Calculations on the third transition state in the aqueous cleavage of the Si-N bond of Si(OSiH3)2(OH)-NHSiH3 (a cluster model of silicon oxynitride) by water (helped by H3PO4) (3 further explicit waters, etchant at 1 mol/L, associative path; at this point: Si-N breaks) with B3LYP-D4/C-PCM yield a d(Si–N) for the bond to the leaving group of 2.472 Å and a magnitude of the imaginary vibrational frequency of 141 1/cm.
With hybrid DFT (HSE06), we obtain for TaZn2 (space group P63/mmc) (r2SCAN structure) a specific Sharvin conductance, (0001) plane of 0.316 ×10¹⁵ S/m², a specific Sharvin conductance, (10$\bar{1}$0) plane of 0.245 ×10¹⁵ S/m², a specific Sharvin conductance, (11$\bar{2}$0) plane of 0.242 ×10¹⁵ S/m² and a specific Sharvin conductance, (10$\bar{1}$1) plane of 0.264 ×10¹⁵ S/m².
With PBEsol ΔSCF on r²SCAN+rVV10 geometries, we obtain for a surface C atom (bonded to 3 H, and to C of the adsorbate; 1.6 Å above the adsorbate-free surface's top heavy atom) beside reacted CO2 (turned into C2H3O2 (with CH3 from the slab, on Si)) on α-cristobalite SiO2(101) with 4.9 Si-CH3 per nm² (coverage 0.61 per nm²) (remark: its lab check passed, but had no case like this; other products may be lower) a C 1s BE (vs. E$_{vac}$ of the adsorbate-free surface, one-point calibration to experiment) of 290.53 eV.
Calculations on MoI3 adsorbed on Mo(111) with rev-vdW-DF2 (remark: this method missed its lab check) yield a ΔE$_{ads}$ (negative for stable adsorption) of -8.55 eV and a formation energy relative to Mo(s), HI(g) and H$_{2}$(g) of -7.67 eV.
With DFT (r2SCAN), we obtain for a hafnium vacancy in monoclinic hafnium oxide (net spin 0 μB at charge 0 and 1 μB at charge -1) (remark: this method missed its lab check) a (0/−) charge transition level above the VBM of 1.12 eV and a (0/−) charge transition level below the CBM of 3.47 eV.
With hybrid DFT (HSE06), we obtain for an unbroken, regular Si-O bond in the vicinity of the a-SiO$_{2}$-on-a-InGaZnO$_{4}$ interface (model no. 2) (0.8 Å into the amorphous SiO2 from interface 2, total charge 0, reaction: Si-O + H2O → Si-OH + H-O) (remark: one path at one site in one model; an end point may not be fully relaxed; not checked against measurements) an initial-state energy on the reaction path, measured from the bare neutral site and isolated H$_{2}$O of 0.02 eV.
Calculations on an interstitial cobalt atom in α-alumina (space group No. 167) (in its lowest form at each charge) with hybrid DFT (HSE06) (remark: the supercell may bias an open shell's anisotropy; not checked against measurements) yield an ε(+2/+1) − E$_{VBM}$ at ΔV/V = -1.5% (hydrostatic) of 3.519 eV, an ε(+2/+1) − E$_{VBM}$ at ΔV/V = +1.5% (hydrostatic) of 3.619 eV, an ε(+2/+1) − E$_{VBM}$ at -2% biaxial (001) strain of 3.513 eV, an ε(+2/+1) − E$_{VBM}$ at +2% biaxial (001) strain of 3.375 eV, a defect level E(+2/+1) − E$_{v}$, uniaxially stressed along [100] to -1% strain of 3.564 eV and a defect level E(+2/+1) − E$_{v}$, uniaxially stressed along [100] to +1% strain of 3.534 eV.
Calculations on the dissociative attachment of a free electron to SnFCl (gas phase, products SnCl⁻ and F) with ωB97M-V//ωB97X-D3(BJ) (remark: not checked against measurements) yield a thermochemical threshold at 0 K of 3.77 eV.
With transition-state theory on RPBE//r²SCAN+rVV10, we obtain for the reaction AsH3(g) → AsH2* + H* (dissociative adsorption; AsH2 goes to the Si atom and H to the Sb atom) at the two atoms of one dimer (bare Si and bare Sb) on adsorbate-free Si(001)-(2×1) (2.36 nm² cell) (remark: r2SCAN+rVV10 missed its lab check on barriers; a barrierless path may exist; a lower path may exist; the adsorbed state is at another site) a log10 k (s⁻¹) for barrier crossing from the adsorbed state, 400 °C of 5.6, a log10 k (s⁻¹) for barrier crossing from the adsorbed state, 600 °C of 7.4 and a log10 k (s⁻¹) for barrier crossing from the adsorbed state, 800 °C of 8.5.
Calculations on the dissociation step *CCHCHCC → *CCHCHC + *C on the (10$\bar{1}$1) facet of Ru with harmonic transition-state theory on RPBE//rev-vdW-DF2 yield a log10 k$_{fwd}$ (s⁻¹) at 200 °C of 3.6, a log10 k$_{fwd}$ (s⁻¹) at 300 °C of 5.2, a log10 k$_{fwd}$ (s⁻¹) at 400 °C of 6.4 and a log10 k$_{b}$ (s⁻¹ per site, unit coverages) at 300 °C of -2.8.
With CCSD(T)//ωB97X-D3(BJ), we obtain for the Cu⁺ + I + 2e⁻ channel of gas-phase CuI electron ionization (remark: not checked against measurements; includes a large, rough spin-orbit shift) a thermochemical threshold at 0 K of 10.53 eV.
With transition-state theory on HSE06-D3(BJ)//r²SCAN+rVV10, we obtain for the reaction MoOCl4* + H2 → MoHCl4(OH)* on a-Ta$_{2}$O$_{5}$ (4.7 OH nm⁻²) with coadsorbed MoCl$_{4}$* + Cl* from MoCl$_{5}$ (one surface O abstracted by Mo in the relaxed structure) (1.27 nm² cell, gas at 10 Pa) (remark: not checked against measurements; a higher saddle may lie on the way; one patch of a glass that a learned potential made; the precursor's own reaction is doubtful; the reference surface relaxed to a lower form; the slab has a lower form; with estimated vibrations) a decadic logarithm of the rate coefficient in s⁻¹ for reaction out of the adsorbed state at 250 °C of -9.0.
With vdW-DF2, we obtain for HCHO on an initially clean (010) face of NiSi, orthorhombic Pnma cell, shortest axis b (coverage 0.89 per nm², intact) (remark: the thin slab distorts; the surface is metastable, as it has a lower form) a closest bonding distance of adsorbate O to surface Si of 1.68 Å.
Calculations on a β-Ga$_{2}$O$_{3}$(001) slab in vacuum (6 cation layers, bulk space group C2/m) (indexed on a 12.2 × 3.0 × 5.8 Å cell, 2×1 cell, with 1 × (O replaced by 2 Cl) on each face per 37 Å² cell) with r²SCAN+rVV10 (remark: not checked against measurements) yield a mean Bader charge of the cations in cation layer 1, counted inward from the surface and averaged over the two faces of 1.88 e, a mean Bader charge of the cations in cation layer 2, counted inward from the surface and averaged over the two faces of 1.95 e and a mean Bader charge of the cations in cation layer 3, counted inward from the surface and averaged over the two faces of 1.95 e.
With r²SCAN+rVV10//rev-vdW-DF2, we obtain for Al(hfac)(CH3) adsorbed on Cu(111) (hfac: hexafluoroacetylacetonate) (remark: the same calculation in rev-vdW-DF2 missed its lab check) a formation energy referenced to solid Al and gas-phase CH$_{4}$, H$_{2}$O, HF and H$_{2}$ of 8.05 eV.
Calculations on an O atom (bonded to 3 In; to 4 In without the defect; 2.93 Å from the defect) at an O vacancy holding one H (charge +1; as H on metal; the missing O was bonded to 2 In and 1 Ga; nearest metals Ga at 1.8 Å, In at 2.3 Å, In at 2.4 Å, Ga at 3.3 Å and In at 3.4 Å) in amorphous InGaZnO$_{4}$ with a low mass density of 5.24 g cm⁻³ with LAK on r²SCAN geometries (remark: such values missed their lab check; a learned potential made the glass) yield a ¹⁷O quadrupole coupling C_Q (eQV_zz/h) of 3.67 MHz.
Calculations on Al(N(CH$_{3}$)$_{2}$)Br$_{2}$ adsorbed on Al/Sc-terminated Al$_{3}$Sc(111) with r²SCAN+rVV10//rev-vdW-DF2 (remark: the same calculation in rev-vdW-DF2 missed its lab check) yield a ΔE$_{ads}$ (negative for stable adsorption) of -2.16 eV and a formation energy referenced to solid Al and gas-phase HBr, CH$_{4}$, NH$_{3}$ and H$_{2}$ of -2.53 eV.
Calculations on an O atom (neighbours Zn at 1.91 Å (which has 4 O), Zn at 1.92 Å (5 O), Zn at 1.96 Å (4 O), Zn at 2.22 Å (5 O); 2.51 Å from the defect) at interstitial H (charge 0; as H on metal; nearest metals Zn at 1.8 Å, Zn at 1.8 Å, Zn at 2.7 Å, Zn at 2.9 Å and Zn at 2.9 Å) in amorphous Ga-Zn-O with Ga:Zn = 1:5 with HSE06 on r²SCAN geometries (remark: a learned potential made the glass; this form is never the stable one in HSE06) yield a ¹⁷O isotropic hfcc of -14.7 MHz, a smallest-magnitude principal component of the oxygen-17 hyperfine interaction of 1.5 MHz, an intermediate-magnitude principal value of the ¹⁷O hyperfine tensor of 1.7 MHz and a ¹⁷O hyperfine tensor eigenvalue of greatest magnitude of -47.3 MHz.
Calculations on the gas-phase dissociative electron attachment e⁻ + Nb(NtBu)(OH)3 → Nb(NtBu)(OH)2⁻ + OH with B2GP-PLYP-D3(BJ)//ωB97X-D3(BJ) (remark: not checked against measurements) yield a thermochemical threshold at 0 K of 4.37 eV.
With TASK on r²SCAN geometries, we obtain for Ge (Fd-3m) with Sb on 3.12% of the Ge sites (1.4×10²¹ cm⁻³) (periodic array of neutral dopants, at the undoped r2SCAN lattice, no spin-orbit coupling, conduction band edge taken at L) (remark: not checked against measurements) a shift of the valence band maximum on doping, referenced to the host atomic cores of -0.103 eV, an unfolded weight at the valence band edge E$_{v}$ of 99 %, an atom-projected weight of Sb at the valence band edge E$_{V}$ of 4.4 %, a CBM shift upon doping, with host-core alignment of -0.110 eV, a retained spectral weight at the conduction band minimum (CBM) of 99 % and a Sb contribution to the conduction band minimum of 4.2 %.
With transition-state theory on rev-vdW-DF2//r²SCAN+rVV10 (no better than guessing on published processes), we obtain for the initial uptake of methoxo(methyl)bis(methylcyclopentadienyl)hafnium after the inhibitor butylphosphonic acid (100 Pa; a full layer wherever it stays) on clean copper (111) versus OH-terminated amorphous HfO$_{2}$ (6.7 OH/nm²) (precursor at 10 Pa) (remark: this method missed its lab check on sticking probabilities; first steps on ideal surfaces, not a film's selectivity; one patch of a glass that a learned potential made; the limits are for a further step that takes 1 s or no time; this approach missed its lab check on selectivity; uptake on Cu(111) is rough; uptake on HfO2 is rough) a lower limit of log10 of the uptake-rate ratio Cu(111)/HfO$_{2}$ at 150 °C of -35.1, a lower limit of log10 of the uptake-rate ratio Cu(111)/HfO$_{2}$ at 250 °C of -30.8, a lower limit of log10 of the uptake-rate ratio Cu(111)/HfO$_{2}$ at 350 °C of -27.9, an upper limit of log10 of the uptake rate on Cu(111) over that on HfO$_{2}$ at 150 °C of -27.7, an upper limit of log10 of the uptake rate on Cu(111) over that on HfO$_{2}$ at 250 °C of -22.3 and an upper limit of log10 of the uptake rate on Cu(111) over that on HfO$_{2}$ at 350 °C of -18.7.
With PBE0-D3(BJ), we obtain for the gas-phase reaction Co(acac)(CO)2 → Co(CO)2 + acac (acac: acetylacetonato) (remark: a ground state's spin is unsure) a shortest Co–O bond distance to the departing ligand in the reactant of 1.907 Å, a largest Co-O separation between the centre and the leaving ligand in the reactant of 1.997 Å, a total WMBO to the leaving ligand of 0.51, a total Bader charge of the departing ligand in the reactant complex of -0.70 e and a D$_{e}$ (frozen fragment geometries) of 502 kJ mol⁻¹.
With HSE06 ΔSCF on r²SCAN+rVV10 geometries, we obtain for a Cl atom (bonded to Si of the surface) of reacted HCl (split into Cl (on Si) and H (on Ge)) on clean p(2×2)-reconstructed Si$_{0.5}$Ge$_{0.5}$(100) surface with asymmetric dimers (coverage 0.82 per nm²) (remark: not checked against measurements; one random arrangement of the alloy; other products may be lower) an E$_{B}$(Cl 2p3/2) − E$_{B}$(Cl 2p3/2, Cl bonded to H in HCl gas) of -3.58 eV.
With HSE06-D3(BJ)//r²SCAN+rVV10, we obtain for the reaction [C2H3O2]* + Ru(tmm)(CO)3 → [C2H3O2]Ru(tmm)(CO)2* + CO (Ru(tmm)(CO)3 = tricarbonyl(trimethylenemethane)ruthenium) at a full inhibitor layer of acetic acid (bound by AcOH + NH2* → C2H3O2* + NH3; 4.3 per nm²), less one molecule per cell, on amorphous Si$_{3}$N$_{4}$, surface groups: 4.3 NH$_{2}$/nm² + 4.3 NH/nm² (1.16 nm² cell) (remark: not checked against measurements; an unconfirmed saddle; its edge-sharing tetrahedra may be unusually reactive; one patch of a glass that a learned potential made; the slab has a lower form) a TS energy relative to separated reactants of 1.09 eV and an activation barrier relative to the adsorbed state of 1.76 eV.
With r²SCAN+rVV10, we obtain for Nb grown pseudomorphically on the clean (100) surface of cubic TaN (2 monolayers) (remark: a soft, vacancy-free slab, unlike the real crystal; the slab's layers can slide, which moves energies by 0.2 eV) a WF of 4.22 eV, a shortest distance between the first layer and substrate N atoms of 2.24 Å, a first-layer Bader charge per atom of 0.37 e, a magnitude of the Hirshfeld spin moment per top-layer atom of 0.01 μB and a d-band center of the top layer relative to the Fermi level of 0.67 eV.
With ωB97M-V//r²SCAN+rVV10, we obtain for the reaction OH* + BuSH → SBu* + H2O (BuSH = butanethiol) on OH/H$_{2}$O-terminated GaN(0001), with OH on 3/4 and H$_{2}$O on 1/4 of the topmost Ga atoms (1.05 nm² cell) (remark: r2SCAN+rVV10 missed its lab check on barriers; a lower path may exist; other bonds change too; the polar slab has an unscreened field; the slab has a lower form) an activation barrier relative to the adsorbed state of 1.34 eV and a TS energy relative to separated reactants of 0.73 eV.
With scalar-relativistic MP2, we obtain for a free pair of neutral oxygen and indium atoms (lowest electronic state found, head-on collision, by centre-of-mass energy) (remark: not checked against measurements) a r$_{min}$ at 1000 eV of 0.4637 Å and a r$_{min}$ at 3000 eV of 0.2994 Å.
Calculations on the gas-phase reaction As(OiPr)3 + NH3 → As(NH2)(OiPr)2 + iPrOH with transition-state theory on PBE0-D3(BJ) (remark: not checked against measurements; the barrier from the reactants' complex may be much higher) yield a log10 of the reaction frequency per molecule (s⁻¹) in 100 Pa of co-reactant at 200 °C of -8.2, a log10 of the reaction frequency per molecule (s⁻¹) in 100 Pa of co-reactant at 300 °C of -6.4 and a log10 of the reaction frequency per molecule (s⁻¹) in 100 Pa of co-reactant at 400 °C of -5.1.
With r²SCAN with semicore states, we obtain for the 36 Ga atoms in amorphous In-Ga-Zn-O (In:Ga:Zn = 2:3:1) (defect-free, quenched sample 2) (remark: such values missed their lab check; a learned potential made the glass) a site-averaged absolute value of C_Q for ⁷¹Ga (all Ga sites) of 17.6 MHz, a mean absolute ⁷¹Ga quadrupolar coupling constant C_Q over the 23 sites coordinated by 4 O atoms of 18.5 MHz and a mean absolute ⁷¹Ga quadrupolar coupling constant C_Q over the 12 sites coordinated by 5 O atoms of 16.5 MHz.
Calculations on the gas-phase dissociative ionization e⁻ + BuPO3H2 → nBu⁺ (rearranged) + PO(OH)2 + 2 e⁻ (parent molecule: butylphosphonic acid) with PBE0-D3(BJ)//ωB97X-D3(BJ) (remark: not checked against measurements) yield a thermochemical threshold at 0 K of 10.81 eV.
With hybrid DFT (HSE06), we obtain for F on O's site next to a vacancy of O in monoclinic ZrO2 (space group P21/c) (charge 0, spin 1/2, on the O site with 4 Zr at a mean 2.21 Å and the O site with 3 Zr at a mean 2.09 Å, about C1 symmetry, nucleus: Zr with 6 O at 2.06 to 2.26 Å, 3.34 Å from the atom with the most spin) (remark: hardly checked against measurements for such a metal; much of the isotropic part may be the PAW potential's error; the isotropic part is numerically unsure by about 3 MHz; the orbital term is left out, and may be large; the isotropic part lacks core polarization) a ⁹¹Zr Fermi contact term A$_{iso}$ of -11.7 MHz.
Calculations on the reaction SiMe2Cl2 → SiMe2Cl* + Cl* (SiMe2Cl2 = dichlorodimethylsilane) on bare (100) face of TiN (1.16 nm² cell, gas at 10 Pa) with transition-state theory on optB88-vdW//r²SCAN+rVV10 (remark: r2SCAN+rVV10 missed its lab check on sticking probabilities; a lower path may exist) yield an Arrhenius activation energy for reaction from the adsorbed state (250 °C) of 0.17 eV, a decadic logarithm of the rate coefficient in s⁻¹ for reaction out of the adsorbed state at 250 °C of 11.2, a log10 k$_{r}$ (reverse reaction, k$_{r}$ in s⁻¹) at 250 °C of 9.3 and a log10 of the forward rate per site in s⁻¹ at 250 °C, ignoring the reverse reaction of 4.3.